Formula  Space group  Functional  Lowest q = 0 optical phonon frequency ν_opt (minus sign if imaginary) [1/cm]
Y2CoPdC  P4/mmm  HSE  39.81
PtNiSi  P42/mmc  HSE  106.7